Formula & Space group & Method & 400–700 nm absorption cross section per volume of a sphere in water in the small-particle limit [μm²/μm³] & 700–1350 nm absorption cross section per volume of a sphere in water in the small-particle limit [μm²/μm³] \\
\hline
Al$_3$RuY$_3$Si$_2$ & P$\bar{6}$2m & r²SCAN & 9.8 & 4.0 \\
Pd$_2$Ti & I4/mmm & r²SCAN & 8.0 & 5.3 \\
SrPd2As2 & I4/mmm & r²SCAN & 27 & 7.0 \\
Cu$_2$BaP$_4$ & Fddd & r²SCAN & 8.8 & 2.9 \\